Simulation summary

hydrogen interstitial (H_i) in a-In-Ga-Mg-O with In:Ga:Mg = 1:1:1 (mean over samples, EF = Ec, versus ½H2) was studied in HSE06 (remark: a learned potential made the glass; not checked against measurements), where its lowest defect formation energy over all sites, charge state +1 equals -0.77 eV and its formation energy of the charge -1 defect at its most stable site, with only hydrides counted in the -1 state equals 0.43 eV.
hydrogen interstitial (H_i) in a-In-Ga-Zn-O with In:Ga:Zn = 1:4:1 (model 4 (174 atoms/cell), Fermi level at EC, reservoir ½H2) was studied in HISS (remark: a learned potential made the glass; not checked against measurements), where its formation energy of the charge -1 defect at its most stable site, with only hydrides counted in the -1 state equals 0.26 eV.